First-principles data

adsorbed MoCl₄ on Mo(111)
functional: detailed balance with unit sticking on optB88-vdW//rev-vdW-DF2
remark: the same calculation in rev-vdW-DF2 missed its lab check on binding energies; some starts fell apart, so it may be short-lived
log10 k_des(200 °C) in s⁻¹: -41.3
log10 k_des(300 °C) in s⁻¹: -31.0
log10 k_des(400 °C) in s⁻¹: -23.8

adsorbed CH₃Cl on Ni(111)
functional: detailed balance with unit sticking on rev-vdW-DF2
remark: this method missed its lab check on binding energies
log10 k_des(200 °C) in s⁻¹: 10.4
log10 k_des(300 °C) in s⁻¹: 11.1
log10 k_des(400 °C) in s⁻¹: 11.6

CH2CHCHCH2 adsorbed on Si-terminated C54-TiSi2(111)
functional: detailed balance with unit sticking on optB88-vdW//rev-vdW-DF2
remark: the same calculation in rev-vdW-DF2 missed its lab check on binding energies
log10 k_des(200 °C) in s⁻¹: 5.7
log10 k_des(300 °C) in s⁻¹: 7.8
log10 k_des(400 °C) in s⁻¹: 9.3

AlBr adsorbed on Al-terminated Al3Ta(110)
functional: detailed balance with unit sticking on RPBE//rev-vdW-DF2
remark: the same calculation in rev-vdW-DF2 missed its lab check on binding energies; the surface itself rearranges; some starts fell apart, so it may be short-lived
log10 k_des(200 °C) in s⁻¹: 4.7
log10 k_des(300 °C) in s⁻¹: 6.7
log10 k_des(400 °C) in s⁻¹: 8.0

adsorbed CF₃CHO on Ru(0001)
functional: detailed balance with unit sticking on optB88-vdW//rev-vdW-DF2
remark: the same calculation in rev-vdW-DF2 missed its lab check on binding energies
log10 k_des(200 °C) in s⁻¹: 1.7
log10 k_des(300 °C) in s⁻¹: 4.5
log10 k_des(400 °C) in s⁻¹: 6.5

SiCl₃F on tetragonal MoSi₂(112) with Si termination
functional: detailed balance with unit sticking on optB88-vdW//rev-vdW-DF2
remark: the same calculation in rev-vdW-DF2 missed its lab check on binding energies
log10 k_des(200 °C) in s⁻¹: 11.5
log10 k_des(300 °C) in s⁻¹: 12.2
log10 k_des(400 °C) in s⁻¹: 12.6

W(CO)6 adsorbed on Si-terminated tetragonal WSi2(112)
functional: detailed balance with unit sticking on rev-vdW-DF2
remark: this method missed its lab check on binding energies
log10 k_des(200 °C) in s⁻¹: 10.9
log10 k_des(300 °C) in s⁻¹: 12.1
log10 k_des(400 °C) in s⁻¹: 13.0

Al(N(CH3)2)2Cp adsorbed on Al-terminated θ-CuAl2(001)
functional: detailed balance with unit sticking on rev-vdW-DF2
remark: this method missed its lab check on binding energies
log10 k_des(200 °C) in s⁻¹: -6.3
log10 k_des(300 °C) in s⁻¹: -1.7
log10 k_des(400 °C) in s⁻¹: 1.5

adsorbed Al(CH₂CHCH₂)I₂ on Al/Rh-terminated RhAl(110)
functional: detailed balance with unit sticking on r²SCAN+rVV10//rev-vdW-DF2
remark: the same calculation in rev-vdW-DF2 missed its lab check on binding energies; some starts fell apart, so it may be short-lived
log10 k_des(200 °C) in s⁻¹: -21.4
log10 k_des(300 °C) in s⁻¹: -14.4
log10 k_des(400 °C) in s⁻¹: -9.5

adsorbed CH₂CCCCH₂ on Co/Si-terminated CoSi₂(110)
functional: detailed balance with unit sticking on rev-vdW-DF2
remark: this method missed its lab check on binding energies
log10 k_des(200 °C) in s⁻¹: -14.8
log10 k_des(300 °C) in s⁻¹: -8.8
log10 k_des(400 °C) in s⁻¹: -4.6

Si2H6 adsorbed on Si-terminated Mo3Si(110)
functional: detailed balance with unit sticking on rev-vdW-DF2
remark: this method missed its lab check on binding energies; an adsorbate has partly split
log10 k_des(200 °C) in s⁻¹: -0.1
log10 k_des(300 °C) in s⁻¹: 3.0
log10 k_des(400 °C) in s⁻¹: 5.1

adsorbed AlCl on Rh(211)
functional: detailed balance with unit sticking on optB88-vdW//rev-vdW-DF2
remark: the same calculation in rev-vdW-DF2 missed its lab check on binding energies
log10 k_des(200 °C) in s⁻¹: -25.6
log10 k_des(300 °C) in s⁻¹: -18.4
log10 k_des(400 °C) in s⁻¹: -13.4

atomic Cl adsorbate/W(110) system
functional: detailed balance with unit sticking on r²SCAN+rVV10//rev-vdW-DF2
remark: the same calculation in rev-vdW-DF2 missed its lab check on binding energies
log10 k_des(200 °C) in s⁻¹: -32.3
log10 k_des(300 °C) in s⁻¹: -24.2
log10 k_des(400 °C) in s⁻¹: -18.4

adsorbed AlF₃ on Ir(111)
functional: detailed balance with unit sticking on optB88-vdW//rev-vdW-DF2
remark: the same calculation in rev-vdW-DF2 missed its lab check on binding energies
log10 k_des(200 °C) in s⁻¹: 3.6
log10 k_des(300 °C) in s⁻¹: 5.8
log10 k_des(400 °C) in s⁻¹: 7.3

adsorbed CH₂C(NH₂)NH₂ on Ni/Si-terminated NiSi(111)
functional: detailed balance with unit sticking on rev-vdW-DF2
remark: this method missed its lab check on binding energies
log10 k_des(200 °C) in s⁻¹: -4.6
log10 k_des(300 °C) in s⁻¹: -0.6
log10 k_des(400 °C) in s⁻¹: 2.2

CH₃* on γ-TiAl(110) with Al termination
functional: detailed balance with unit sticking on r²SCAN+rVV10//rev-vdW-DF2
remark: the same calculation in rev-vdW-DF2 missed its lab check on binding energies; the slab's lower magnetic state isn't used
log10 k_des(200 °C) in s⁻¹: -1.6
log10 k_des(300 °C) in s⁻¹: 1.3
log10 k_des(400 °C) in s⁻¹: 3.3